DFT results

We ran PBEsol ΔSCF on r2SCAN+rVV10 geometries on a surface Cu atom (bonded to 9 Cu, and to Cl of the adsorbate; level with the adsorbate-free surface's top heavy atom; one of 9 alike) beside reacted AsCl3 (split into As (on Cu) and 3 × Cl (on Cu)) on clean Cu(111) surface (surface coverage 1.14 nm⁻²) (remark: its lab check passed, but had no case like this; other products may be lower) and found that its copper 2p3/2 electron binding energy below the Fermi level after calibration against a single experimental peak is 932.60 eV and its ΔEB(Cu 2p3/2) relative to the substrate line is -0.21 eV.

We ran r²SCAN on an O atom (bonded to 2 In and 2 Ga at 1.91 to 2.43 Å) in amorphous InGaZnO4 (cooled at 3 K/ps) (defect-free, quenched sample 4) (remark: such values missed their lab check; a learned potential made the glass; the sign means little, as η is near 1) and found that its ¹⁷O QCC (C_Q) is 2.67 MHz and its EFG asymmetry parameter η is 0.95.

When a C atom (in C2H6NSn; bonded to 3 H and N) of reacted Sn(NMe2)4 (split into C2H6NSn (on Si and Ti), 2 × C2H6N (on Ti) and C2H6N (on Si)) on clean (001) face of TiSi2 in the C54 structure (surface coverage 0.64 nm⁻²) is calculated with r2SCAN ΔSCF on r2SCAN+rVV10 geometries (remark: not checked against measurements; the thin slab distorts; the surface is metastable, as it has a lower form; other products may be lower; the hole is probably overscreened in this small cell; a charge-transfer final state, so the main line may lie higher), the C 1s core-level shift (CLS) from C bonded to 3 H and one N in the isolated Sn(NMe2)4 molecule, aligned to the vacuum level by adding the adsorbate-free slab's work function is -1.19 eV and the final-state (screening) part of the C 1s shift (relative to C bonded to 3 H and N in gaseous Sn(NMe2)4, after adding the adsorbate-free surface's work function) is -1.66 eV.

We ran r2SCAN+rVV10 on the etch step (*N)2(*NH)SiF + H2O(g) → (*N)(*NH)SiF(OH) + *NH (H2O breaking the Si-N back bond (to *N)) on β-Si3N4(0001) with a NH2 coverage of 6.0 nm⁻² and a NH coverage of 6.0 nm⁻² (1.50 nm² supercell) and found that its Bader charge of the reacting N at the TS is -2.23 e, its Bader charge of the reacting Si at the TS is 3.26 e, its Bader charge of the reacting O at the TS is -1.34 e and its Bader charge of the reacting H at the TS is 0.51 e.

We ran r²SCAN on an O atom (neighbours Zn at 1.93 Å (which has 5 O), Zn at 1.94 Å (3 O), Zn at 2.03 Å (5 O), In at 2.17 Å (6 O); 3.0 Å from the defect) at an O vacancy holding one H (charge -1; as H on metal; the missing O was bonded to 4 Zn; nearest metals Zn at 1.8 Å, Zn at 1.9 Å, Zn at 2.4 Å, Zn at 2.6 Å and Zn at 3.2 Å) in non-crystalline In-Zn oxide of metal composition In:Zn = 1:5 (remark: not checked against measurements; a learned potential made the glass; it may ionize in a larger cell; metals trap two of the electrons, and in HSE06 such forms are almost never as stable as charge +1; without the cell's charged background, about 0.2 eV higher per unit of positive charge; with the core hole its sign may differ) and found that its initial-state O 1s binding energy relative to the average for oxygen in the defect-free film is -0.51 eV and its initial-state contribution to the O 1s binding energy shift, referenced to the same atom with no defect present is -0.53 eV.

When the reaction OH* + tBuCOOH → O2CtBu* + H2O (tBuCOOH = pivalic acid) on a-Al2O3 with an OH site density of 7.2 sites/nm² (surface cell area 1.11 nm²) is calculated with HSE06-D3(BJ)//r2SCAN+rVV10 (remark: not checked against measurements; one patch of a glass that a learned potential made; the slab has a lower form), the ΔE_rxn (separated reactants → adsorbed products) is -1.29 eV and the reaction energy from the separated reactants to the separated products, with the surface annealed is -0.57 eV.

We ran vdW-DF2 on SiMe2Cl2 adsorbed on bare Ir(111) (coverage 0.98 per nm², reacted: split into SiC2H6Cl (on Ir) and Cl (on Ir), 1 Si-Cl bond opened) (remark: the same calculation in r2SCAN+rVV10 missed its lab check; other products may be lower) and found that its adsorption energy with surface reaction, referenced to the gas-phase molecule (exothermic negative) is -0.80 eV.

We ran optB88-vdW//rev-vdW-DF2 on the surface reaction Ni(C2H5)Cl(ads) + H(ads) → NiCl(ads) + C2H6(ads) on Ni(111) (remark: the same calculation in rev-vdW-DF2 missed its lab check; the saddle is only one stage's, and another may be higher; DFT didn't follow the whole path) and found that its E_act vs. separately adsorbed reactants is 0.47 eV.

When the reaction [C10H22Si]H* + RuO4 → [C10H22Si]ORuO2(OH)* at a full inhibitor layer of (dimethylamino)dimethyl(octyl)silane (bound by SiMe2(nOct)(NMe2) + H* → SiC10H23* + C2H7N; 0.7 per nm²) on methylated amorphous SiO2 (a model of SiOCH), with 2.8 Si-CH3 and 1.4 OH per nm² (1.45 nm² cell) is calculated with rev-vdW-DF2//r2SCAN+rVV10 (remark: not checked against measurements; one patch of a glass that a learned potential made; the slab may have a lower form), the saddle-point energy relative to the isolated reactants is 0.61 eV, the activation barrier relative to the adsorbed state is 0.95 eV and the ΔE_rxn (separated reactants → adsorbed products) is -0.63 eV.

When Al vacancy (V_Al) diffusion in Ta2AlC in P63/mmc (host-atom diffusion) is calculated with RPBE on r2SCAN geometries (remark: the same calculation in r2SCAN missed its lab check; diffusion in real samples may be far faster), the Ea for diffusion, equilibrium cv, vs. bulk Al is 3.35 eV.

We ran RPBE//rev-vdW-DF2 on an adlayer of BH on Ru(10-15) (1.35 nm² cell) (remark: the surface itself rearranges) and found that its adlayer formation energy per adsorbate at 20.7/nm², with gaseous BH3 and H2 as reference states is -1.36 eV, its adlayer formation energy per adsorbate at 21.4/nm², with gaseous BH3 and H2 as reference states is -1.33 eV and its adlayer formation energy per adsorbate at 23.6/nm², with gaseous BH3 and H2 as reference states is -1.17 eV.

When SiBr2I2(ads) on HfSi(210) (Si-term., b < c < a) is calculated with rev-vdW-DF2 (remark: this method missed its lab check on binding energies; an adsorbate has partly split; some starts fell apart, so it may be short-lived), the harmonic-oscillator adsorption free energy at 10 Pa, 200 °C is -1.92 eV, the harmonic-oscillator adsorption free energy at 10 Pa, 300 °C is -1.66 eV and the harmonic-oscillator adsorption free energy at 10 Pa, 400 °C is -1.41 eV.